| formula | case | method | remark | result |
|---|---|---|---|---|
| solid Zn(C8H11N2)(Et) (C8H11N2 has SMILES CC(C)N=Cc1ccc[n-]1) | crystalline molecular solid, P21/c symmetry, primitive-cell Z = 4 | PBE0-D4//rev-vdW-DF2 | the same calculation in rev-vdW-DF2 missed its lab check on differences between like compounds | static-lattice sublimation energy 102.9 kJ/mol; enthalpy of sublimation at 298 K, estimated as the static sublimation energy minus 2RT 98.0 kJ/mol; D4 term of the sublimation energy excluding zero-point and thermal effects 100.7 kJ/mol |
| the reaction cyclo[C(CH2CH3)(SiCl)CHCHCHCH]* → cyclo[C(CH2CH3)(Si)CHCHCHCH]* + Cl* on Si-terminated NiSi2(111) | - | harmonic transition-state theory on optB88-vdW//rev-vdW-DF2 | the same calculation in rev-vdW-DF2 missed its lab check on barriers | log₁₀ of the forward rate constant kf (s⁻¹) at 200 °C 4.2; log₁₀ of the forward rate constant kf (s⁻¹) at 300 °C 6.0; log₁₀ of the forward rate constant kf (s⁻¹) at 400 °C 7.2; common logarithm of the rate constant of the back reaction in s⁻¹ per site, at 300 °C and unit coverages 5.0 |
| SiC (4H polytype, (0001) surface, one OH bound to each top Si) | reaction O-H* + MoOCl4 → O-MoOCl3* + HCl, 0.98 nm² surface unit cell, gas-phase pressure of 10 Pa | transition-state theory on rev-vdW-DF2//r²SCAN+rVV10 | this method missed its lab check on sticking probabilities; a higher saddle may lie on the way; on the hexagonally stacked one of this polytype's two terraces | log kb (base 10, backward reaction, s⁻¹) at 250 °C 9.8; log10 of the reactive uptake coefficient at 250 °C -12.1 |
| porous organosilicate glass (SiCOH) with a CH3:Si ratio of 2:3 (Si27C18O45H54 model) | one NH3 molecule, at the bottleneck of one simulation cell, centered 1.75 Å from the nearest atom of the unperturbed glass, shortest guest–host contact H···H 2.25 Å | r²SCAN+rVV10 | not checked against measurements; the glass is a bond-switching model; one of the path's saddles is unconfirmed, so the barrier may be too low | activation energy for permeation, from the gas phase to the top of the easiest path through the glass -0.16 eV; ETS − E_min for diffusion (TS: highest point of the easiest path through the glass, min: lowest-energy site) 0.19 eV; zero-point energy correction to the permeation barrier 0.04 eV |
| a single Ru adatom at an A step (with a square microfacet), with Zn in every third site of its edge, of Ru(0001) | - | transition-state theory on PBEsol | the same calculation in r2SCAN+rVV10 missed its lab check on barriers; the adatom is metastable, as it's lower once it enters or rearranges the surface; the added element's arrangement is assumed | downhill hop rate across the step edge, per path, 25 °C 2.2e-06 s⁻¹; downhill hop rate across the step edge, per path, 100 °C 0.0092 s⁻¹; downhill hop rate across the step edge, per path, 250 °C 130 s⁻¹; downhill hop rate across the step edge, per path, 400 °C 25000 s⁻¹ |
| diamond (C) | substitutional potassium dopant, chemical potentials referenced to the elemental phases | rev-vdW-DF2 with HSE06 band edges | not converged with the cell's size; not checked against measurements | defect formation energy at mid-gap 18.89 eV; ground-state defect charge for EF − EV = Eg/2 0.00 e |
| Σ99 (7 7 10)[1-10] symmetric tilt grain boundary in bcc Ta | - | r2SCAN | may depend on the cell's size | nearest-neighbor Ta-Ta distance (shortest) 2.56 Å |
| gaseous SiHClI2⁻ | doublet, anion of: chlorodiiodosilane | ωB97X-D3(BJ) | - | net atomic charge of silicon in the Hirshfeld scheme 0.07 e; net atomic charge of hydrogen in the Hirshfeld scheme -0.10 e; net atomic charge of chlorine in the Hirshfeld scheme -0.23 e; q_Hirshfeld per I atom -0.37 e; Hirshfeld spin on Si 0.44; Hirshfeld spin on H 0.02 |